SevenNet-0 (machine-learned potential) gives Cu$_{9}$Ag in Cmmm (remark: without LO-TO splitting) a highest Γ-point phonon frequency of 228 cm-1.

r²SCAN gives Al$_{2}$PdLa$_{2}$ in C2/m a V/N of 24 Å^3/atom.

PET-OMAD-S (machine-learned potential) gives neutral Se on the Rh site (Se$_{Rh}$) (4-fold site) in PdRh$_{5}$Se$_{8}$ in I$\bar{4}$m2 (28-atom host supercell, chemical potentials taken from the elemental phases) an E$_{form}$ of 1.4 eV.

DFT-LDA predicts that the (001) surface of Sr2CrN3 in P-1 (18.1 Å film) has an ionization energy of 3.5 eV.

MACE-MPA-0+D3(BJ) (machine-learned potential) predicts that Sn replacing Sb (Sn$_{Sb}$) (site 2 of 4) in ordered Sb$_{2}$Se$_{0.5}$Te$_{2.5}$ in R3m (1 out of 16) has an energy of substitution of -0.4 eV.

GAM predicts that Sn replacing Ga (Sn$_{Ga}$) in SC16 gallium monoarsenide in Pa$\bar{3}$ (1 out of 32) has a theoretical energy gap between occupied and unoccupied states of 0.000 eV.

HSE predicts that half-Heusler ZrPdGe in F-43m has a theoretical largest E$_{g}$ near the Fermi energy of 0.884 eV and a theoretical energy gap between occupied and unoccupied states of 0.884 eV.

r2SCAN+D3(BJ)-ATM gives TaSr$_{2}$O$_{4}$(100) in I4/mmm (10.0 Å slab) a surface energy γ of 1.2 J/m^2.